Computed values

At the DFT (PBEsol) level, O-deficient orthorhombic Pca2_1 ZrO₂ with uncompensated vacancies on 6.25% of the O sites (stress-free, Zr32O60 cell, single domain, axis 1 the long one and 3 along the polarization as counted from fluorite) (remark: not checked against measurements) shows an elastic modulus C44 of 80 GPa, an elastic modulus C55 of 86 GPa and an elastic modulus C66 of 121 GPa.
At the DFT-LDA level, La/F co-substituted polar orthorhombic ZrO₂, La at 3.12% of the cation sublattice and F at 1.56% of the anion sublattice (stress-free, one quasi-random Zr31LaO63F cell, single domain, axis 1 the long one and 3 along the polarization as counted from fluorite) (remark: not checked against measurements) shows an elastic modulus C44 of 85 GPa, an elastic modulus C55 of 89 GPa and an elastic modulus C66 of 123 GPa.
At the DFT (PBEsol) level, Ge-doped Pca21 ZrO₂, 6.25% of cation sites, with (010)-layered dopants occupying adjacent cation planes in sequence (stress-free, Zr30Ge2O64 cell, single domain, axis 1 the long one and 3 along the polarization as counted from fluorite) (remark: not checked against measurements) shows an elastic modulus C44 of 70 GPa, an elastic modulus C55 of 60 GPa and an elastic modulus C66 of 100 GPa.
At the DFT (PBEsol) level, polar orthorhombic (Pca21) HfO2 with Y on 3.12% of the cation sites and Ta on 3.12% of the cation sites (stress-free, one quasi-random Hf30YTaO64 cell, single domain, axis 1 the long one and 3 along the polarization as counted from fluorite) (remark: not checked against measurements) shows an elastic modulus C44 of 90 GPa, an elastic modulus C55 of 91 GPa and an elastic modulus C66 of 132 GPa.
According to DFT-LDA, polar orthorhombic (Pca21) HfO₂ with Y on 6.25% of the cation sites and compensating vacancies on 1.56% of the O sites ((111) film at -2% biaxial strain, one quasi-random Hf30Y2O63 cell, single domain, axis 1 the long one and 3 along the polarization as counted from fluorite) (remark: not checked against measurements) has an elastic modulus C44 of 91 GPa, an elastic modulus C55 of 95 GPa and an elastic modulus C66 of 135 GPa.
At the r2SCAN meta-GGA level, polar orthorhombic (Pca21) HfO₂ with Al on 12.5% of the cation sites and compensating vacancies on 3.12% of the O sites ((111) film at 0% biaxial strain, one quasi-random Hf28Al4O62 cell, single domain, axis 1 the long one and 3 along the polarization as counted from fluorite) (remark: not checked against measurements; a more distorted form of the stress-free polar phase is lower) shows an elastic modulus C44 of 85 GPa, an elastic modulus C55 of 35 GPa and an elastic modulus C66 of 91 GPa.
At the DFT-LDA level, polar orthorhombic (Pca21) Hf₀.₅Zr₀.₅O₂ with Be on 3.12% of the cation sites and compensating vacancies on 1.56% of the O sites ((111) film at +2% biaxial strain, one quasi-random Zr16Hf15BeO63 cell, single domain, axis 1 the long one and 3 along the polarization as counted from fluorite) (remark: not checked against measurements) shows an elastic modulus C44 of 78 GPa, an elastic modulus C55 of 66 GPa and an elastic modulus C66 of 102 GPa.
At the r2SCAN meta-GGA level, yttrium- and titanium-doped Pca2_1 ZrO₂ with the two dopants on 6.25% and 3.12% of the cation sites respectively and 1.56% of the O sites vacant for charge compensation (stress-free, one quasi-random Zr29Y2TiO63 cell, single domain, axis 1 the long one and 3 along the polarization as counted from fluorite) (remark: not checked against measurements) shows an elastic modulus C44 of 76 GPa, an elastic modulus C55 of 66 GPa and an elastic modulus C66 of 106 GPa.
At the r²SCAN+rVV10 level, polar orthorhombic (Pca21) ZrO₂ with La on 6.25% of the cation sites and compensating vacancies on 1.56% of the O sites ((001) film at +3% biaxial strain, one quasi-random Zr30La2O63 cell, single domain, axis 1 the long one and 3 along the polarization as counted from fluorite) (remark: not checked against measurements) shows an elastic modulus C44 of 71 GPa, an elastic modulus C55 of 35 GPa and an elastic modulus C66 of 68 GPa.
At the r²SCAN+rVV10 level, polar orthorhombic (Pca21) HfO2 with Al on 6.25% of the cation sites and Ta on 6.25% of the cation sites ((001) film at -2% biaxial strain, one quasi-random Hf28Al2Ta2O64 cell, single domain, axis 1 the long one and 3 along the polarization as counted from fluorite) (remark: not checked against measurements) shows an elastic modulus C44 of 99 GPa, an elastic modulus C55 of 102 GPa and an elastic modulus C66 of 139 GPa.
According to r²SCAN+rVV10, polar orthorhombic (Pca21) ZrO2 with Ba on 3.12% of the cation sites and compensating vacancies on 1.56% of the O sites ((001) film at -2% biaxial strain, one quasi-random Zr31BaO63 cell, single domain, axis 1 the long one and 3 along the polarization as counted from fluorite) (remark: not checked against measurements) has an elastic modulus C44 of 89 GPa, an elastic modulus C55 of 94 GPa and an elastic modulus C66 of 131 GPa.
According to r2SCAN meta-GGA, polar orthorhombic (Pca21) HfO2 with Sr on 3.12% of the cation sites and compensating vacancies on 1.56% of the O sites ((001) film at +1% biaxial strain, one quasi-random Hf31SrO63 cell, single domain, axis 1 the long one and 3 along the polarization as counted from fluorite) (remark: not checked against measurements) has an elastic modulus C44 of 89 GPa, an elastic modulus C55 of 74 GPa and an elastic modulus C66 of 112 GPa.